1. the aqueous cleavage of the Si-O bond of Si(CH3)(OH)2-OSiH3 (a cluster model of a low-k organosilicate) by HF, no further explicit waters, etchant at 1 mol/L, associative path: ωB97M-V/SMD//B3LYP-D4 (remark: this method missed its lab check; the change with temperature is unreliable) ΔG‡ at 80 °C (maximum rise in G from the reactants or any prior minimum) 103.4 kJ mol⁻¹, per-bond log10 TST rate (rate in s⁻¹) for 1 M etchant at T = 80 °C -2.4
2. elementary step WO(C2H5)F3* + * → WOF3* + C2H5* on W(110): rev-vdW-DF2 W–C distance in the transition state, breaking bond 2.70 Å, imaginary frequency of the transition state (magnitude, rigid slab) 156 cm-1, net Bader charge of the adsorbate at the transition state -1.79 e, zero-point vibrational energy correction to the forward reaction barrier -0.05 eV
3. hydroxylated (001) surface of anatase TiO2 with 4.7 terminal OH groups per nm², O atom (in C2H5O; bonded to C, and to Ti of the surface; accepting an H bond from O) of the adsorbed product of the step OH* + EtOH → OEt* + H2O, adsorbate coverage of 0.78 per nm²: PBEsol ΔSCF on r²SCAN+rVV10 geometries (remark: the real surface's full reconstruction is left out; the product may have lower forms) binding energy E_b of the oxygen 1s level with respect to the vacuum level of the surface without adsorbates (calibrated to one measured line) 536.90 eV, O 1s CLS relative to the substrate component 1.21 eV
4. wurtzite AlN (space group P63mc), B on Al's site next to Ca on Al's site, charge 0, spin 1/2, about Cs symmetry, nucleus: N with 3 Al at 1.91 to 1.92 Å, with the most spin: HSE06 p-orbital spin population in the atom's PAW sphere 0.514 electrons
5. elementary step Ir(CO)2* + * → Ir(CO)* + CO* on Ir(100): rev-vdW-DF2 (remark: this method missed its lab check; DFT didn't follow the whole path) barrier height from the adsorbed reactant to the transition state 0.08 eV
6. Ge(100)-(2×1):H (one H per dimer atom) with 18.8 O per nm² adsorbed, 1.28 nm² surface cell: rev-vdW-DF2//r²SCAN+rVV10 (remark: a rebuilt layer, which a real surface needn't reach; r2SCAN+rVV10 missed its lab check on level shifts) vacuum potential energy step change from the unmodified surface, relative to the deep-slab potential 1.64 eV
7. the transition state of the gas-phase ligand exchange NbH3Cp2 + AlH3 → NbH4Cp + AlH2Cp, singlet path, step 1 of 2: ωB97X-D3(BJ) magnitude of the imaginary vibrational frequency 182 cm-1, niobium–aluminum interatomic distance for the additional bond joining the reactants 3.15 Å, Mayer bond order (MBO) of the additional Nb–Al bond linking the reactants 0.20, net Hirshfeld charge on the first reactant moiety 0.22 e
8. TiB2 (space group P6/mmm), added Sn atom, in a B site, the original B pushed off it: r2SCAN q_Bader(Sn) -0.38 e, magnetic moment on the Sn atom 0 Bohr magnetons, relaxation volume 28.9 Å3, closest Sn-B contact 2.05 Å, closest Sn-Ti contact 2.52 Å